Compound & Symmetry & System & Theory & Remark & Result \\
\hline
a-SiO$_{2}$ with a surface OH coverage of 4.1 per nm² & - & TiI4 adsorbed, 1.45 nm² cell & r2SCAN+rVV10 & one patch of a glass that a learned potential made; the slab has a lower form & d(Ti_ads–O_surf), shortest 2.20 Å; maximum fractional increase in the molecule's Ti-I bond length upon adsorption 7 %; Bader charge of the adsorbate -0.02 e \\
amorphous InGaZnO4 & - & In atom (bonded to 4 O; 3.15 Å from the defect) at interstitial H (charge -1; as H on metal; nearest metals In at 1.8 Å, In at 1.8 Å, Ga at 2.7 Å, Ga at 3.1 Å and In at 3.2 Å) & LAK on r2SCAN geometries & such values missed their lab check, which had only other elements; a learned potential made the glass; usually not the lowest form at this charge & ¹¹⁵In quadrupolar coupling constant C_Q -163 MHz \\
monoclinic HfO$_{2}$ & P2$_{1}$/c & Ru-for-Hf substitution, charge +2, spin 1, about C1 symmetry, nucleus: Ru with 7 O at 1.85 to 2.13 Å, part of the defect and with the most spin & r2SCAN on HSE06 geometries & transition-metal guests' couplings missed their lab check; the orbital term is left out, and may be large & isotropic HFCC of ¹⁰¹Ru 57.5 MHz; axial HFC constant b for Ru-101 (A$_{parallel}$ = a + 2b) -7.99 MHz \\
C2H2 adsorbed on Ru(10-11) & - & - & optB88-vdW//rev-vdW-DF2 & the same calculation in rev-vdW-DF2 missed its lab check on binding energies & harmonic free energy of adsorption at 10 Pa and 200 °C -1.96 eV; harmonic free energy of adsorption at 10 Pa and 300 °C -1.71 eV; harmonic free energy of adsorption at 10 Pa and 400 °C -1.46 eV \\
H-covered Si(001)-2×1 with unrebonded SB steps & - & reaction GeH2(g) + H* → GeH3* (insertion in a surface bond) at a surface Si atom at a step's edge, 4.73 nm² cell & HSE06-D3(BJ)//r2SCAN+rVV10 & not checked against measurements & transition-state energy relative to the adsorbed state 0.32 eV; transition-state energy relative to the separated reactants -0.77 eV; reverse barrier 1.42 eV \\
bare Mo(110) & - & S atom (bonded to H and C, and to 2 Mo of the surface) of intact adsorbed EtSH, coverage 0.89 per nm² & RPBE ΔSCF on r2SCAN+rVV10 geometries & not checked against measurements; at best metastable, as a reacted form is lower & core-level S 2p3/2 binding-energy shift (relative to S bonded to H and C in gaseous EtSH, after adding the adsorbate-free surface's work function) -0.71 eV \\
4H-SiC & - & Na-for-Si substitution, 4H polytype, quasi-cubic (k) Si site, charge -3 & DFT (PBEsol) & from a small supercell, whose images affect the defect strongly & on-site IFC of Na (softest axis) 8.8 eV/Å²; on-site force constant of Na along the intermediate principal axis 9.9 eV/Å²; on-site force constant of Na along the stiffest direction 9.9 eV/Å² \\
β-Si$_{3}$N$_{4}$(0001) (NH$_{2}$: 6.0 nm⁻², NH: 6.0 nm⁻²) & - & band of the rock of NH2 bonded to N (mixed with the bend of NH bonded to Mo and N; one mode per cell) at the reacting site after the step N-MoF5* + N2H4 → N-MoF4(NHNH2)* + HF (earlier: MoF6 binds at N-H and loses F as HF; one surface proton had also moved), 1.5 nm² cell & r2SCAN+rVV10 & the product may have lower forms & portion of the band attributable to the stated motion 50 % \\